DFT results

An O atom (neighbours Ga at 1.91 Å (which has 4 O), In at 2.20 Å (4 O), In at 2.22 Å (6 O), In at 2.25 Å (5 O); 2.92 Å from the defect) at an O vacancy holding two H (charge 0; as two H on metals; the missing O was bonded to 3 Ga; nearest metals Ga at 1.6 Å, Ga at 2.1 Å, Ga at 2.8 Å, Ga at 2.9 Å and Zn at 3.3 Å) in amorphous InGaZnO4 (cooled at 3 K/ps) was studied in LAK on r²SCAN geometries (remark: such values missed their lab check; a learned potential made the glass; includes a lasting rearrangement of the glass; the sign means little, as η is near 1), where its C_Q (e²qQ/h) of ¹⁷O equals 2.41 MHz and its EFG asymmetry parameter η equals 0.95.